Calculated properties

## Cu₂SiTe₃ [Cm, no. 8]
DFT (r2SCAN) results
volume per atom: 26.0 Å³/atom

## NiScLiGe [F-43m, no. 216]
DFT (PBEsol) results
volume per atom: 13.4 Å³/atom

## Mg2CdSe2Te [Cmc21], -1% uniaxial strain along [100]
WC results
volume per atom: 29.2 Å³/atom

## AlNi₂Nb [P6₃/mmc, no. 194]
DFT (r2SCAN) results
volume per atom: 13.4 Å³/atom